Simulation summary

initially bare In0.5Ga0.5As(110), after adsorbing 1.4 Cl per nm², 1.46 nm² cell by r2SCAN+rVV10 (remark: a rebuilt layer, which a real surface needn't reach; from a provisional projection; the alloy is an ordered stand-in) => mean ICOHP of the intact back bonds to As before the modification (surface In bonded to 1 Cl of the added atoms) -4.63 eV, mean ICOHP of the intact back bonds to As after the modification (surface In bonded to 1 Cl of the added atoms) -4.03 eV
clean GaAs(110) surface after uptake of 4.4 O atoms/nm², 1.35 nm² cell by r2SCAN+rVV10 (remark: a rebuilt layer, which a real surface needn't reach; from a provisional projection) => mean ICOHP of the intact back bonds to As before the modification (surface Ga bonded to 1 O of the added atoms) -4.89 eV, mean ICOHP of the intact back bonds to As after the modification (surface Ga bonded to 1 O of the added atoms) -4.97 eV